Computed values

| Formula | Space group | Case | Method | Remark | Result |
|---|---|---|---|---|---|
| C3Ti2V2 | I4/mmm, #139 | - | DFT (r2SCAN) | - | density of states within about 0.2 eV of the Fermi energy 0.605 states/eV per atom |
| Mg2TiSn | P4/mmm | - | vdW-DF3-opt2 | - | density of states within about 0.2 eV of the Fermi energy 0.619 states/eV per atom; average band velocity magnitude at EF 3.745 10⁵ m/s |
| Cu7Ga | Fm-3m, #225 | fixed Cu7Si cell | vdW-DF3-opt1 | doubtful: the k-mesh, or the interpolation on it, may be too coarse | density of states within about 0.2 eV of the Fermi energy 0.248 states/eV per atom |
| Ag2GaTi3 | P4/mmm, #123 | - | DFT (PBEsol) | - | density of states within about 0.2 eV of the Fermi energy 1.060 states/eV per atom; VRH shear modulus G 50.13 GPa; Young's modulus (Voigt–Reuss–Hill average) 133.2 GPa; elastic stiffness constant C11 164.6 GPa; elastic stiffness constant C12 110.3 GPa; elastic stiffness constant C13 106.2 GPa |
| HfN3TiV | P3m1, #156 | +1.6% biaxial strain parallel to (0001) | DFT (r2SCAN) | - | density of states within about 0.2 eV of the Fermi energy 0.508 states/eV per atom; strain energy 6.680 meV atom⁻¹; avg. in-plane stress (+ = tension) 6.661 GPa |
| MgSi4 | I4/m, #87 | - | DFT (r2SCAN) | - | density of states within about 0.2 eV of the Fermi energy 0.340 states/eV per atom; intraband plasma frequency ωp (isotropic average) 9.031 eV; in-plane Drude plasma frequency 8.123 eV; Drude ħω_p (c-axis component) 10.62 eV; direction-averaged ρλ 7.914 10⁻¹⁶ Ω m²; product of resistivity and electron mean free path in the ab plane 9.200 10⁻¹⁶ Ω m² |
| AgHf2Pd3 | P4mm, #99 | +0.5% axial strain in the [001] direction | HSEsol+SOC | - | density of states within about 0.2 eV of the Fermi energy 0.260 states/eV per atom; strain energy 0.287 meV atom⁻¹; tension-positive uniaxial stress 1.039 GPa |
| CGe2Sn | P-4m2, #115 | - | DFT (PBEsol) | doubtful | density of states within about 0.2 eV of the Fermi energy 0.425 states/eV per atom |
| Re2CoSn3 | Cmmm | - | DFT (LDA) | - | density of states within about 0.2 eV of the Fermi energy 0.839 states/eV per atom |
| HHf3Sn | Pm-3m, #221 | - | hybrid DFT (HSE06) | - | density of states within about 0.2 eV of the Fermi energy 0.648 states/eV per atom |
| AlBaGa2Zn2 | P-3m1, #164 | fixed BaMgZn2Ga2 cell | DFT (r2SCAN) | - | density of states within about 0.2 eV of the Fermi energy 0.453 states/eV per atom; intraband plasma frequency ωp (isotropic average) 5.633 eV; in-plane Drude plasma frequency 6.454 eV; Drude ħω_p (c-axis component) 3.447 eV; direction-averaged ρλ 13.60 10⁻¹⁶ Ω m²; product of resistivity and electron mean free path in the ab plane 10.77 10⁻¹⁶ Ω m² |
| MgSnZr6 | P-6m2, #187 | - | hybrid DFT (HSE06) | - | density of states within about 0.2 eV of the Fermi energy 0.475 states/eV per atom |
| Au2Nb3 | I4/mmm, #139 | +1.5% axial strain in the [100] direction | DFT (r2SCAN) | - | density of states within about 0.2 eV of the Fermi energy 0.649 states/eV per atom; strain energy 1.769 meV atom⁻¹; tension-positive uniaxial stress 1.964 GPa |
| CuRu3Ti4 | Pmmm, #47 | - | DFT (r2SCAN) | - | density of states within about 0.2 eV of the Fermi energy 0.602 states/eV per atom |
| BaPtSn3 | I4mm, #107 | fixed BaPtGe3 cell | LAK | - | density of states within about 0.2 eV of the Fermi energy 0.268 states/eV per atom |
| IIn3O4 | P4/mmm, #123 | - | DFT (PBEsol) | - | density of states within about 0.2 eV of the Fermi energy 0.086 states/eV per atom |